DFT results

Q: What does r2SCAN+rVV10 give for cubic BaTe(100)/orthorhombic NaAlF4(010)?
A: The work of interfacial separation is 0.347 J m-2, the d_min (film–substrate) is 2.98 Å and the interface dipole is 1.11 eV.